First-principles data

- LaNiCuGa [R3m]: DFT-r2SCAN unit-cell edge length a 4.219 angstrom, c lattice constant 14.73 angstrom, density 7.260 g/cm^3, nearest-neighbor distance averaged over all atoms 2.550 angstrom, shortest nearest-neighbor distance 2.441 angstrom